Simulation summary

r2SCAN predicts that cobalt at the nickel position in NiPtSi2 in Pmn2_1, #31 (1-in-8 replacement) (remark: doubtful: it includes the strain energy of another functional's geometry) has a substitution energy of -0.06 eV. BLYP+D3(BJ) predicts that phosphorus at the carbon position in SnSi2CGe2 in P3m1, #156 (1-in-4 replacement) (remark: doubtful: it includes the strain energy of another functional's geometry) has a substitution energy of -0.93 eV. AM05 gives bismuth at the cadmium position in CdY2S4 in I4_1/amd, #141 (1-in-4 replacement) (remark: doubtful: it includes the strain energy of another functional's geometry) a substitution energy of 1.64 eV. MACE-MPA-0 (machine-learned potential) gives copper at the nickel position (12-fold site) in Ni4Ti3 in R-3, #148 (1-in-16 replacement) a substitution energy of 0.63 eV. PET-MAD-S 1.6 (machine-learned potential) predicts that germanium at the silicon position (site 3 of 4) in ordered Ba0.75Sr0.25Si2 in C2/m, #12 (1-in-24 replacement) has a substitution energy of -0.20 eV. rev-vdW-DF2 gives Ga substituting for Sn in HfSnS2Se2 in P3m1 (1 in 4) a substitution energy of 0.26 eV. r2SCAN gives Ir substituting for Cu (next to 8 Cu and 4 Ni) in CoNiCu2 in P4mm (under -3.6% of biaxial strain in the (001) plane, 1 in 18) (remark: doubtful: it includes the strain energy of another functional's geometry) a substitution energy of 0.46 eV. r2SCAN predicts that P substituting for C in Hf4C3N in Pm-3m (1 in 12) (remark: doubtful) has a substitution energy of 1.31 eV. SevenNet-l3i5 (machine-learned potential) gives P substituting for O in HfSiO4 in I41/amd (1 in 24) a substitution energy of 7.91 eV. PBEsol gives Zr substituting for Nb in HfNbCN in R3m (1 in 7) a substitution energy of -0.98 eV. PET-OMat-S (machine-learned potential) gives bismuth at the magnesium position in HfIn2MgO6 in P-3m1, #164 (1-in-4 replacement) a substitution energy of 2.17 eV. r2SCAN gives mercury at the copper position (site 1 of 2) in Ga3InCu4O8 in P2/m, #10 (1-in-8 replacement) a substitution energy of 1.80 eV. PBE gives magnesium at the lithium position (site 2 of 2) in Li4GeSiS6 in Cm, #8 (1-in-12 replacement) a substitution energy of 0.48 eV. PBEsol gives silicon at the phosphorus position in chalcopyrite NaPN2 in I-42d, #122 (1-in-8 replacement) a substitution energy of 0.84 eV. r2SCAN+D3(BJ) gives zinc at the gallium position (site 2 of 4) in AlGa4In3P8 in Pm, #6 (1-in-8 replacement) (remark: doubtful: it includes the strain energy of another functional's geometry) a substitution energy of 1.08 eV. PBE+D3(BJ) predicts that bismuth at the selenium position (site 3 of 3) in TiSSe in P3m1, #156 (1-in-12 replacement) has a substitution energy of 1.47 eV. LDA gives Se substituting for S (next to 1 Hg and 3 Zn) in HgZnS2 in P63mc (1 in 16) (remark: doubtful: it includes the strain energy of another functional's geometry) a substitution energy of 0.32 eV. PBEsol gives O substituting for N (site 4 of 4) in TaNb5N6 in Pmm2 (1 in 12) (remark: doubtful) a substitution energy of -0.90 eV. MACE-MPA-0 (machine-learned potential) gives mercury at the aluminum position in AlGa2InO6 in R3, #146 (1-in-4 replacement) a substitution energy of 7.92 eV. PBEsol gives mercury at the gallium position (site 3 of 3) in ordered Ga1.5Al0.5O3 in R3, #146 (1-in-12 replacement) a substitution energy of 6.27 eV. vdW-DF-cx gives antimony at the tin position (site 1 of 2) in ε-Sn2Au (1-in-16 replacement) (remark: doubtful: it includes the strain energy of another functional's geometry) a substitution energy of 0.16 eV. MACE-MPA-0 (machine-learned potential) predicts that phosphorus at the silicon position (next to 4 Si) in ordered Sn0.25Si0.75 in P-3m1, #164 (1-in-24 replacement) has a substitution energy of 0.12 eV. PBE predicts that nitrogen at the oxygen position (next to 2 Al and 2 Sc) in AlScO3 in R32, #155 (1-in-24 replacement) has a substitution energy of 5.59 eV. TPSS gives Sb substituting for Sn in stannite Cu2CdSnSe4 in I-42m (1 in 4) (remark: doubtful: it includes the strain energy of another functional's geometry) a substitution energy of 1.09 eV. MACE-MPA-0 (machine-learned potential) gives Ga substituting for Ti in Ag2CdTiO4 in P-3m1 (1 in 4) a substitution energy of 2.77 eV. PET-OMAD-S (machine-learned potential) predicts that C substituting for B in hexagonal ReB2 in P63/mmc (1 in 16) has a substitution energy of 1.51 eV. LDA gives iodine at the sulfur position (site 1 of 4) in ZnMg4HgS4Se2 in Cm, #8 (1-in-8 replacement) (remark: doubtful: it includes the strain energy of another functional's geometry) a substitution energy of 1.92 eV. LAK predicts that O substituting for N in Zr2N in P42/mnm (1 in 8) (remark: doubtful: it includes the strain energy of another functional's geometry) has a substitution energy of -1.84 eV. PBE gives lead at the aluminum position in CsCl-type AlNi (1-in-16 replacement) (remark: doubtful: it includes the strain energy of another functional's geometry) a substitution energy of 3.50 eV. r2SCAN predicts that antimony at the germanium position in Al3Pd4Ge in R3, #146 (1-in-4 replacement) (remark: doubtful: it includes the strain energy of another functional's geometry) has a substitution energy of 0.88 eV. MACE-MPA-0 (machine-learned potential) predicts that tin at the phosphorus position in hexagonal Li3P (+2% (0001) epitaxial strain, dopant fraction 1/18) has a substitution energy of 1.97 eV. MACE-MPA-0 (machine-learned potential) gives nitrogen at the oxygen position (next to 3 O, 2 Ta and 2 Y) in TaYO4 in P2_1, #4 (1-in-16 replacement) a substitution energy of 4.33 eV.